Calculated properties

SrCa5Zn4 in P4/mmm
functional: PBEsol
lowest optical phonon at the zone centre (negative if imaginary): 38.48 cm⁻¹

tetragonal ordered ZnS$_{0.25}$Se$_{0.25}$Te$_{0.5}$ in I$\bar{4}$2m, No. 121
functional: LDA
hole mass (harmonic mean over directions): 0.217 m_e

orthorhombic WRhPt in Imm2, No. 44, (010) face, thickness t = 9.7 Å
functional: BLYP
density of states within about 0.2 eV of the Fermi level: 1.098 states/eV per atom

NiCdF6 in R-3, Zn substituting for Cd, 1 in 4
functional: GW (G0W0 from HSE06)
calculated widest gap near the Fermi level: 5.263 eV
calculated gap between filled and empty levels: 5.263 eV